Computed values

When BaCuPdF6 (space group C2) is calculated with r2SCAN+U, the formation energy is -2.47 eV/atom.
We ran r2SCAN meta-GGA on Ga₂Pd₂MgSc (space group P3̄m1) and found that its formation energy is -0.72 eV/atom.